{"formula": "TaMo11Ir4", "sg": "Immm", "case": "close pair", "xc": "PBEsol", "N(E) within ~0.4 eV of EF [states/eV per atom]": 1.038, "binding energy Eb of the defect pair (negative for attraction) [eV]": 0.138}
{"formula": "Sr₂IrAuIn₄", "sg": "Amm2, orthorhombic", "case": "neutral indium on the gold site, 32-atom cell", "xc": "optB88-vdW", "N(E) within ~0.4 eV of EF [states/eV per atom]": 0.470}
{"formula": "Fe₃Co₂Ni₃", "sg": "P3m1, trigonal", "xc": "HSE06", "remark": "doubtful: the cell isn't fully relaxed", "N(E) within ~0.4 eV of EF [states/eV per atom]": 0.568, "DOS spin polarization near EF [%]": -62.92, "largest local spin magnetic moment μ_spin [Bohr magnetons]": 3.094}
{"formula": "NbWIr₆", "sg": "P6̄m2, hexagonal", "case": "manganese atom occupying a tungsten lattice site, 1 in 6", "xc": "r2SCAN", "N(E) within ~0.4 eV of EF [states/eV per atom]": 0.444, "DOS spin polarization near EF [%]": 10.84, "total spin magnetic moment of the cell [Bohr magnetons]": 4.252, "largest local spin magnetic moment μ_spin [Bohr magnetons]": 3.955}
{"formula": "InBi", "sg": "P4/nmm", "case": "Lu substituting for In, 12.5% Lu", "xc": "HSE06", "N(E) within ~0.4 eV of EF [states/eV per atom]": 0.285}
{"formula": "CaMg₄Sn₃", "sg": "P4/mmm, tetragonal", "case": "cadmium atom occupying a magnesium lattice site, 25% Cd", "xc": "LDA", "N(E) within ~0.4 eV of EF [states/eV per atom]": 0.305}
{"formula": "In₂PAs", "sg": "P3m1, trigonal", "case": "neutral indium vacancy defect, 36-atom cell", "xc": "TM", "N(E) within ~0.4 eV of EF [states/eV per atom]": 0.417}
{"formula": "Ge2Si3C5", "sg": "P1", "case": "In substituting for Ge (next to 1 C), 1 in 8", "xc": "r2SCAN+SOC", "N(E) within ~0.4 eV of EF [states/eV per atom]": 0.090}
{"formula": "Sr2Cu4Ga3Sn", "sg": "P-4m2", "case": "Pd substituting for Cu (site 3 of 3), 6.25% Pd", "xc": "BEEF-vdW", "N(E) within ~0.4 eV of EF [states/eV per atom]": 0.462}
{"formula": "Ti₅In₂N₃", "sg": "R3̄m, rhombohedral", "xc": "r2SCAN-L", "N(E) within ~0.4 eV of EF [states/eV per atom]": 0.537}
{"formula": "Sc3Ge2", "sg": "R-3", "case": "Ta substituting for Sc (13-fold site), 1 in 18", "xc": "r2SCAN+SOC", "N(E) within ~0.4 eV of EF [states/eV per atom]": 0.639}
{"formula": "Cu₃In", "sg": "I4/mmm, tetragonal", "xc": "SOGGA", "N(E) within ~0.4 eV of EF [states/eV per atom]": 0.283}
{"formula": "TaMo₇N₈", "sg": "Cm, monoclinic", "case": "neutral molybdenum vacancy defect (site 4 of 5), 32-atom cell", "xc": "r2SCAN-L", "N(E) within ~0.4 eV of EF [states/eV per atom]": 0.428}
{"formula": "YSc3Zn8", "sg": "P3m1", "case": "neutral Y-on-Zn antisite (site 4 of 4), 36-atom cell", "xc": "PBEsol", "N(E) within ~0.4 eV of EF [states/eV per atom]": 0.805}
{"formula": "Y₈CP₃Se₃", "sg": "R3̄m, rhombohedral", "xc": "r2SCAN+SOC", "N(E) within ~0.4 eV of EF [states/eV per atom]": 0.457}
{"formula": "Mg2FeGa3", "sg": "P63/mmc", "xc": "PBEsol+SOC", "N(E) within ~0.4 eV of EF [states/eV per atom]": 0.573, "largest local spin magnetic moment μ_spin [Bohr magnetons]": 0.999, "largest absolute orbital contribution to an atom's magnetic moment [Bohr magnetons]": 0.019}